When an ordered monolayer of the alkene C14H28 (Si-H* + R-CH=CH2 → Si-CH2CH2R*, R = dodecyl) on H–Si(110) (one H on each surface Si) (Γ = 3.19 molecules nm⁻², 2/cell) is calculated with BEEF-vdW on rev-vdW-DF2 geometries (remark: not checked against measurements), the monolayer formation energy per molecule from the uncoated substrate and the vapor (negative values favorable) is -1.86 eV.

When an added Al atom (bonded to 1 O at 1.70 Å and 2 Si at 2.38 Å; 0.7 Å into the Si from the Si/SiO2 interface at the channel's upper face) at a Si dangling bond (backed by two Si and one O) with Al in place of the Si (charge 0; 0.7 Å into the Si from the Si/SiO2 interface at the channel's upper face) in a stack of HfO2/SiO2 on Si(001) is calculated with PBEsol ΔSCF on HSE06 geometries (remark: atoms' shifts narrowly missed their lab check; one small model of the interface; a final state kept from drawing electrons into an empty level), the Al 2p BE (vs. Si VBM, calibrated to one measured peak) is 73.65 eV.

When H_i in low-density a-InGaZnO4 (ρ = 4.75 g/cm³) (structure 7, 168 atoms per cell) is calculated with r²SCAN + transition-state theory (remark: a learned potential made the glass; the activation energy is too high, to judge by measurements), the base-10 logarithm of the defect diffusivity in cm²/s at 100 °C, Fermi energy at the conduction band edge, with trapping at charge -1 is -18.3, the base-10 logarithm of the defect diffusivity in cm²/s at 200 °C, Fermi energy at the conduction band edge, with trapping at charge -1 is -14.9, the base-10 logarithm of the defect diffusivity in cm²/s at 300 °C, Fermi energy at the conduction band edge, with trapping at charge -1 is -12.6 and the base-10 logarithm of the defect diffusivity in cm²/s at 400 °C, Fermi energy at the conduction band edge, with trapping at charge -1 is -11.1.

We ran a mean-field microkinetic model on optB88-vdW//rev-vdW-DF2 (worse than guessing on published processes) on thermal ALD of NiSi2 on Si-terminated NiSi2(111) from Ni(Me-amd)2, then Si2Cl6, then H2 (doses: 10 Pa for 2 s then 100 Pa for 10 s then 100 Pa for 10 s, with 5 s purges, Me-amd: N,N'-dimethylacetamidinate) (remark: this model missed its lab check; growth from the precursor alone may be false; the precursor already loosens a ligand as it lands; the model has no sink for the precursor's carbon, so any that stays limits growth; saturation is unsure, as dense layers rebuild the surface; no growth of NiSi2, with solid Si3N4 favoured; that may be false, as this functional puts deposition too far uphill; not yet steady) and found that its net Ni gain per ALD cycle at a substrate temperature of 100 °C is 0.0081 atoms/nm² and its net Si gain per ALD cycle at a substrate temperature of 100 °C is 0.00 atoms/nm².

When a Si vacancy near the interface of nitrided SiO2 on the polar faces of 4H-SiC (3.2 Å into the 4H-SiC from interface 1, the Si face, (0001), of 4H-SiC against nitrided SiO2, at a site bonded to 4 C) is calculated with r²SCAN (remark: one site in one model; a metastable level in HSE06; the defect moves or rebonds away from this site; a broken-symmetry spin state; the same calculation in HSE06 missed its lab check), the ε(0/-1) − E_VBM, 4H-SiC is 1.26 eV.

We ran LAK on r²SCAN geometries on an In atom (bonded to 4 O; 3.74 Å from the defect) at an O vacancy with one H 2.2 Å away (charge -1; as H on metal; the missing O was bonded to 1 In and 3 Zn; the metals nearest to the vacant site are Zn at 1.5 Å, In at 1.9 Å, Zn at 2.4 Å, Zn at 2.5 Å and Zn at 3.7 Å) in amorphous multicomponent oxide with In, Ga and Zn cations in a mole ratio of 2:1:2 (remark: such values missed their lab check, which had only other elements; a learned potential made the glass; metals trap two of the electrons, and in HSE06 such forms are almost never as stable as charge +1) and found that its ¹¹⁵In quadrupolar coupling constant C_Q is 262 MHz.

When a Zn atom (bonded to 5 O; to 4 O without the defect; 3.99 Å from the defect) at an O vacancy with one H 2.9 Å away (charge -1; as H on metal; the missing O was bonded to 1 In and 3 Zn; the metals nearest to the vacant site are Zn at 1.5 Å, Zn at 1.6 Å, Zn at 1.9 Å, In at 2.7 Å and In at 2.9 Å) in indium zinc oxide (amorphous, 1 In per 2 Zn) is calculated with r²SCAN (remark: such values missed their lab check; a learned potential made the glass; metals trap two of the electrons, and in HSE06 such forms are almost never as stable as charge +1), the ⁶⁷Zn quadrupole coupling C_Q (eQV_zz/h) is -21.1 MHz and the electric field gradient asymmetry parameter is 0.37.

We ran PBEsol on rescaled r²SCAN geometries on decohesion at a (111) layer of interstitial hydrogen atoms in elemental rhodium (Rh) in Fm-3m, no. 225 (H areal density 15.99 nm⁻², i.e. 1 per 2D primitive cell, uncharged cell, interlayer spacing 2.19 Å at the cut) (remark: not checked against measurements) and found that its change in unrelaxed cleavage energy per H atom with respect to the pristine crystal is -0.57 eV, its ideal cleavage strength (rigid separation, estimated at the opening where the r2SCAN stress peaks) is 29.0 GPa and its relative change in cohesive strength vs. the pure crystal (estimated at the r2SCAN peak-stress separation) is -23.1 %.

When a phosphorus interstitial (P_i) in ScAl7N8 in Cm, no. 8 (ordered phase of the alloy) is calculated with DD-RSH-CAM (remark: a lower state may be missing; the guest may have taken a host atom's site; not converged with the cell's size; a charge may not be stable; this method missed its lab check), the transition level (−/3−) below Ec is 0.30 eV.

When a C atom (in C12H21O2Ti; bonded to 3 C and Ti; one of 5 alike) of the adsorbed product of the step O-H* + Ti(C5Me5)(OMe)3 → O-Ti(C5Me5)(OMe)2* + MeOH on hydroxylated anatase TiO2(001), with 4.7 terminal OH per nm² (coverage 0.78 per nm²) is calculated with r²SCAN on r²SCAN+rVV10 geometries (remark: the real surface's full reconstruction is left out; the product may have lower forms), the Q_Bader of C (ground state) is -0.12 e, the Bader charge on C in the core-hole state, including the charge of the hole is -1.26 e, the extra electrons in the adsorbate's Bader volumes with the core hole relative to the ground state (overestimate of charge transfer) is 0.13 and the range of initial-state C 1s core-level shifts among like atoms (max − min) is 0.25 eV.

We ran HSE06-D3(BJ)//r²SCAN+rVV10 on the etch step *GaF + HCl(g) → *GaF-Cl + H (on 1 N) (HCl splitting its H-Cl bond) on F/H-terminated GaN(10-10) (one F per surface Ga, one H per surface N) (supercell cross-section 0.99 nm²) and found that its theoretical energy gap Eg of the thin slab with its surface states prior to the reaction is 3.85 eV, its energy of the highest occupied state of the initial slab, referenced to vacuum is -8.71 eV, its lowest unoccupied level of the slab relative to the vacuum level before reaction is -4.86 eV, its theoretical transition-state bandgap of the thin slab with surface states is 3.85 eV and its theoretical gap between the highest occupied and lowest unoccupied levels of the thin slab with adsorbed products, including surface states is 3.84 eV.

When ZnO (wurtzite), Ce content 2.08% of cation sites, compensating cation vacancies 2.08% of cation sites (fully relaxed Zn46CeO48 supercell, one special quasi-random structure) is calculated with HSE (remark: not checked against measurements), the piezoelectrically stiffened longitudinal sound velocity along the c axis is 6.35 km/s.

We ran rev-vdW-DF2 with HSE06 band edges on chromium on the zinc site (Cr_Zn) in Zn4SeS3 in P-43m, no. 215 (ordered compound, μi set to the pure elements) (remark: not checked against measurements) and found that its defect formation energy with EF halfway between the VBM and CBM is 1.57 eV and its q minimizing the formation energy E_f(q) at EF = Eg/2 above the VBM is 0.00 e.

When the second intermediate in the aqueous cleavage of the Si-H bond of SiH2(CH3)-H (a cluster model of hydrogen-rich SiC or SiCO) by OH⁻ (3 further explicit waters, etchant at 1 mol/L, associative path; at this point: with the bond broken and a new group on the center) is calculated with ωB97M-V/SMD//B3LYP-D4, the IAO-derived charge of the silicon center is 1.22 e, the IAO charge on the leaving H is -0.53 e and the Wiberg bond index (WBI) for the new Si-O bond is 0.79.

When an O atom (bonded to 2 In and 2 Zn; 2.42 Å from the defect) at an O vacancy (charge +2; the missing O was bonded to 2 In and 2 Zn; nearest metals In at 2.2 Å, Zn at 2.2 Å, In at 2.4 Å, Zn at 2.5 Å and Zn at 3.2 Å) in indium zinc oxide (amorphous, 1 In per 5 Zn) is calculated with HSE06 on r²SCAN geometries (remark: such values missed their lab check; a learned potential made the glass; the structure isn't a minimum in HSE06), the nuclear quadrupole coupling constant C_Q of ¹⁷O is 3.27 MHz.

We ran G0W0@ωB97X-D3(BJ)//ωB97X-D3(BJ) on gaseous Ge(OH)(acac) (name: (acetylacetonato)(hydroxo)germanium) and found that its ionisation energy of occupied level 7, counted from the highest, degenerate levels grouped is 13.3 eV, its ionisation energy of occupied level 8, counted from the highest, degenerate levels grouped is 14.0 eV, its ionisation energy of occupied level 9, counted from the highest, degenerate levels grouped is 14.6 eV, its ionisation energy of occupied level 10, counted from the highest, degenerate levels grouped is 14.8 eV, its ionisation energy of occupied level 11, counted from the highest, degenerate levels grouped is 15.3 eV and its ionisation energy of occupied level 12, counted from the highest, degenerate levels grouped is 16.2 eV.

When a Zn atom (neighbours O at 1.90, 1.98 and 1.98 Å; H at 1.67 Å; nearest metal Zn at 2.82 Å; 1.67 Å from the defect) at an O vacancy holding one H (charge +1; as H on metal; the missing O was bonded to 1 In and 3 Zn; nearest metals Zn at 1.8 Å, In at 2.1 Å, Zn at 2.5 Å, Zn at 2.6 Å and Zn at 2.9 Å) in indium zinc oxide (amorphous, 1 In per 3 Zn) is calculated with HSE06 on r²SCAN geometries (remark: such values missed their lab check; a learned potential made the glass), the ⁶⁷Zn quadrupole coupling C_Q (eQV_zz/h) is -14.5 MHz and the electric field gradient asymmetry parameter is 0.83.

We ran r²SCAN on the fluorine-antimony pair (F_i–Sb_Ge) in germanium-I (at the measured lattice, charge 0, atom: Sb with 1 F at 2.31 Å and 4 Ge at 2.62 to 2.63 Å, part of the defect) and found that its QTAIM atomic charge of Sb in the ground state is 0.30 e.

We ran HSE06 ΔSCF on r²SCAN geometries on an O atom (neighbours Ga at 1.82 Å (which has 4 O), Ga at 1.82 Å (4 O), Zn at 2.39 Å (5 O); 2.96 Å from the defect) at interstitial H (charge -1; as H on metal; nearest metals Ga at 1.5 Å, Ga at 2.5 Å, Ga at 2.8 Å, Ga at 3.0 Å and Ga at 3.1 Å) in gallium zinc oxide (amorphous, 2 Ga per 1 Zn) (remark: not checked against measurements; a learned potential made the glass; usually not the lowest form at this charge; without the cell's charged background, about 0.2 eV higher per unit of positive charge) and found that its O 1s BE shift vs. mean O BE of the defect-free film is -0.65 eV.

We ran RPBE on r²SCAN geometries on amorphous Ta50C25N25 with one Ta atom replaced by Pt (mean of the per-site values) (remark: not checked against measurements; a learned potential made the glass; some hops end in hardly any well; some hops differ from the host atom's; sites were chosen for an easy hop of the host's atom) and found that its Ea(vacancy hop) − Ea(Ta self-hop), from barrier difference minus vacancy binding is -0.46 eV.

We ran transition-state theory on r²SCAN+rVV10 on the reaction O-WF5* + Me2NNH2 → O-WF4(NHNMe2)* + HF (co-reactant's ligand exchange; following O-H* + WF6 → O-WF5* + HF; the grafted W is bonded to one O of the surface) on α-cristobalite SiO2(101) surface with 4.9 single silanol groups/nm² (slab area 1.63 nm² per cell) (remark: this method missed its lab check on barriers) and found that its log10(k/s⁻¹) from the adsorbed state at 100 °C is 0.6, its log10(k/s⁻¹) from the adsorbed state at 200 °C is 2.7, its log10(k/s⁻¹) from the adsorbed state at 300 °C is 4.0 and its log10(k/s⁻¹) from the adsorbed state at 400 °C is 5.0.

We ran PBEsol on HSE06 geometries on cobalt on the lanthanum site (Co_La) in A-lanthanum sesquioxide (charge +1, spin 5/2, about C3v symmetry, nucleus: La with 7 O at 2.32 to 2.72 Å, 3.35 Å from the atom with the most spin, mean of 3 alike) (remark: hardly checked against measurements for such a metal; the isotropic part lacks core polarization) and found that its ¹³⁹La Fermi contact hyperfine coupling is 8.04 MHz and its lanthanum-139 axial hyperfine parameter b (with A∥ = a + 2b) is 2.73 MHz.

When the reaction SiH2Cl2* → SiH2Cl* + Cl* on Si-terminated IrSi(011) (axes b < a < c) precovered with 4.4 PF3 per nm² (1.57 nm² cell) is calculated with optB88-vdW//rev-vdW-DF2 (remark: the same calculation in rev-vdW-DF2 missed its lab check on clean surfaces' barriers; the clean surface's value is doubtful; it binds differently on the clean surface), the transition-state energy relative to that on the clean surface, both referenced to the gas phase is 1.11 eV.

We ran r²SCAN on a Ga atom (with a share of the trapped electrons; neighbours O at 1.82 and 1.89 Å; nearest metal Ga at 2.43 Å; 1.2 Å from the defect) at an O vacancy (charge 0; the missing O was bonded to 2 Ga and 1 Zn; nearest metals Ga at 1.2 Å, Ga at 1.7 Å, Zn at 2.7 Å, Ga at 3.1 Å and Zn at 3.3 Å) in amorphous Ga-Zn oxide (Ga:Zn = 1:1) (remark: not checked against measurements; a learned potential made the glass; with the core hole its sign may differ) and found that its Ga 1s XPS binding energy shift (initial-state approximation) referenced to the mean of all Ga sites in the defect-free film is 0.55 eV and its ΔEB(Ga 1s, initial state) with respect to the same site in the defect-free cell is 0.13 eV.

We ran RPBE//rev-vdW-DF2 on the reaction Mo(NH)(PF3)* → Mo(PF3)* + NH* on Mo/N-terminated β-Mo2N(001) (remark: this method puts whole depositions too far uphill) and found that its ΔEr (each adsorbed species calculated separately) is 0.24 eV.

When tantalum on the silicon site (Ta_Si) in zinc-blende SiGe (an ordered alloy, charge 0, spin 1/2, about D2d symmetry, nucleus: Ge with 4 Si at 2.39 to 2.40 Å, 6.07 Å from the atom with the most spin, mean of 8 alike) is calculated with DD-PBE0 on HSE06 geometries (remark: the isotropic part lacks core polarization), the isotropic ⁷³Ge hyperfine constant is -0.42 MHz and the uniaxial part (A∥ − A_iso)/2 of the Ge-73 hyperfine tensor is -0.10 MHz.

When the reaction PH3(g) → PH2* + H* (dissociative adsorption) at two neighbouring top atoms (bare C and bare C) on otherwise H-covered diamond(111) (0.88 nm² cell) is calculated with ωB97M-V//r²SCAN+rVV10 (remark: r2SCAN+rVV10 missed its lab check on barriers; a spin crossing wasn't calculated; its electronic state is in doubt), the activation energy with respect to the adsorbed reactant is 0.14 eV, the reverse reaction barrier is 3.66 eV and the overall energy barrier (largest rise from any state to a later one) is 0.14 eV.

We ran PBEsol on r²SCAN+rVV10 geometries on an unsupported 6-cation-layer ZrO2 (101) slab cleaved from the tetragonal P42/nmc phase (indexed on a 3.6 × 3.6 × 5.2 Å cell, with 2 H2O taken up on each face, doped with 1 Al for Zr and 1 interstitial H per 45 Å² cell, dopants in the outermost cation layer) (remark: the same calculation in r2SCAN+rVV10 missed its lab check; the doped film is only metastable with the dopants in the middle) and found that its segregation energy relative to the film center (negative = favorable) is -1.681 eV per Al.

When polar orthorhombic (Pca21) ZrO2 with Mg on 6.25% of the cation sites and Mo on 6.25% of the cation sites (stress-free, one quasi-random Zr28Mg2Mo2O64 cell) is calculated with r²SCAN+rVV10 (remark: not checked against measurements), the K_VRH is 182 GPa and the Hill shear modulus, GH is 98 GPa.

When a Ga atom (with a share of the trapped electrons; neighbours O at 1.86, 1.88 and 1.90 Å; nearest metal Ga at 2.40 Å; 2.78 Å from the defect) at interstitial H (charge -1; as a hydroxyl; nearest metals Ga at 2.5 Å, Ga at 2.8 Å, Ga at 2.8 Å, Ga at 2.8 Å and Zn at 3.2 Å) in amorphous Ga-Zn oxide (Ga:Zn = 5:1) is calculated with HSE06 on r²SCAN geometries (remark: such values missed their lab check; a learned potential made the glass; metals trap two of the electrons), the gallium-71 quadrupolar coupling C_Q is -28.0 MHz and the electric field gradient asymmetry parameter is 0.26.

We ran LAK on r²SCAN+rVV10 geometries on 2H-MoS2:Fe (P63/mmc, [Fe] = 7.7×10²⁰ cm⁻³, 4.17% of Mo sites) (no SOC, bulk layered, periodic neutral dopants at the undoped r2SCAN+rVV10 lattice constants, mm2 site) (remark: not checked against measurements; another form is close in energy, and other methods may prefer it) and found that its doping-induced shift of the lowest level of the split valence band edge (majority spin) is -0.460 eV, its spectral weight of the lowest level of the split valence band edge (majority spin) is 16 %, its shift due to doping of the second-lowest majority-spin level arising from the splitting of the valence band maximum (VBM) is 0.005 eV, its VBM spectral weight in the second lowest of its split levels (majority spin) is 72 %, its energy shift on doping of the third-lowest valence-band-edge state, majority spin is 0.412 eV and its majority-spin spectral weight of the third-lowest split valence-band-edge level is 8 %.

When an oxygen vacancy (V_O) in θ-aluminum(III) oxide in C2/m, no. 12 (O site with 3 Al ligands, mean bond length 1.79 Å, net spin moment 1 μB when the charge is +1 and 0 μB when it is 0, metastable geometry at charge +1) is calculated with DD-r²SCAN + one-dimensional multiphonon theory with HSE06 coupling (remark: one charge is never the lowest (negative U); other routes probably dominate; such values missed their lab check badly, and real capture can be far faster), the electron trapping cross-section at room temperature, direct multiphonon mechanism, trap charge +1 before capture is 5.6e-24 cm².